| Crystal | Space group | Case | Method | Remark | Result |
|---|---|---|---|---|---|
| orthorhombic Fe14ZnGe | No. 65 | neutral Fe vacancy (site 5 of 6), supercell size: 32 atoms, reference: pure elements | PBEsol | - | defect formation energy 2.16 eV |
| ZrNbO4 | I41md | (110) surface, 9.6 Å film | MS1 | - | ionization energy 3.99 eV |
| orthorhombic Mg5InGa2 | No. 21 | - | MACE-MPA-0 (machine-learned potential) | - | volume 21.5 Å³/atom |
| trigonal Ru3Co7Cu4 | No. 156 | - | OFR2 | doubtful: it includes the strain energy of another functional's geometry | energy of formation 0.15 eV/atom |
| trigonal Hf2TaSnS8 | No. 156 | neutral Sn-on-Hf antisite (site 1 of 2), supercell size: 48 atoms, reference: pure elements | r2SCAN+SOC | doubtful: it includes the strain energy of another functional's geometry | defect formation energy 4.50 eV |
| GaAlSeS | P-3m1 | sheet, 2 layers | rVV10 | - | ionization energy 6.32 eV |
| In6GaSb7 | P1 | neutral O interstitial, 28-atom cell | r2SCAN | - | largest shift of a host atom 0.545 Å |
| monoclinic Sb2AsTe2 | No. 12 | - | vdW-DF2 | doubtful: it includes the strain energy of another functional's geometry | energy of formation 0.07 eV/atom |
| half-Heusler TiPtGe | F-43m | Cr substituting for Ti, 12.5% Cr | PBEsol | - | computed widest gap near the Fermi level 0.257 eV; computed gap between filled and empty levels 0.257 eV |
| cubic TiTaNbIr | No. 216 | - | BLYP | doubtful: it includes the strain energy of another functional's geometry | energy of formation -0.47 eV/atom |
| trigonal Mg3Y3Ir2Zn | No. 157 | neutral Y vacancy, 27-atom supercell | r2SCAN | - | mean outward shift of the defect site's first shell of neighbours -0.160 Å; largest shift of a host atom 2.881 Å |
| Hf3TiN4 | Cmmm | - | N12 | - | density of states within about 0.4 eV of the Fermi level 0.385 states/eV per atom |
| tetragonal Mg4Sc3Ag | No. 123 | (110) face, film 4.9 angstroms in thickness | r2SCAN | - | surface energy 1.04 J/m2 |
| monoclinic AgCd2GaSe4 | No. 8 | (010) face, film 10.4 angstroms in thickness | PBEsol | - | ionization energy 5.40 eV |
| tetragonal V5MoMn4 | No. 123 | (101) face, film 11.3 angstroms in thickness | r2SCAN | - | work function 4.02 eV |
| Y4Rh3Bi8 | P-4m2 | neutral Y-on-Rh antisite (site 2 of 3), 30-atom cell, from the pure elements | HSE06 | doubtful: it includes the strain energy of another functional's geometry | defect formation energy 0.93 eV |